First-principles data

Task: estimate the DFT (r2SCAN) result for intermetallic TaNb3W2Mo6 (Immm).
Answer: mean Bader basin volume (Ta) 16.0 Å³, mean Bader basin volume (Nb) 14.5 Å³, mean Bader basin volume (W) 18.2 Å³ and mean Bader basin volume (Mo) 16.7 Å³

Q: What does r2SCAN+rVV10 give for intermetallic BaScBi (I4/mmm)?
A: The mean Bader basin volume (Ba) is 32.2 Å³, the mean Bader basin volume (Sc) is 20.5 Å³ and the mean Bader basin volume (Bi) is 49.7 Å³.

Task: estimate the DFT (r2SCAN) result for intermetallic Zr5Mn4Al (Pmmm).
Answer: mean Bader basin volume (Zr) 18.0 Å³, mean Bader basin volume (Mn) 19.5 Å³ and mean Bader basin volume (Al) 21.3 Å³

Task: estimate the DFT (r2SCAN) result for Ag4SbTe (P4/mmm).
Answer: mean Bader basin volume (Ag) 21.6 Å³, mean Bader basin volume (Sb) 26.0 Å³ and mean Bader basin volume (Te) 30.7 Å³

Q: What does r2SCAN+U+rVV10 give for RbCo2PdBr8 (rubidium cobalt palladium bromide) (P-1)?
A: The mean Bader basin volume (Rb) is 30.3 Å³, the mean Bader basin volume (Co) is 13.8 Å³, the mean Bader basin volume (Pd) is 15.5 Å³ and the mean Bader basin volume (Br) is 33.8 Å³.

Task: estimate the r2SCAN+rVV10 result for BaAg2GeSe2S2 (C2).
Answer: mean Bader basin volume (Ag) 21.7 Å³, mean Bader basin volume (Ba) 26.6 Å³, mean Bader basin volume (Ge) 13.7 Å³, mean Bader basin volume (Se) 30.1 Å³ and mean Bader basin volume (S) 27.5 Å³

Q: What does DFT (r2SCAN) give for V2P5 (vanadium phosphide) (Pnma)?
A: The mean Bader basin volume (V) is 9.0 Å³ and the mean Bader basin volume (P) is 15.9 Å³.

Task: estimate the r2SCAN+U result for K3Ta2MoO9 (potassium tantalum molybdenum oxide) (C2/m).
Answer: mean Bader basin volume (K) 15.4 Å³, mean Bader basin volume (Ta) 9.1 Å³, mean Bader basin volume (Mo) 9.3 Å³ and mean Bader basin volume (O) 12.9 Å³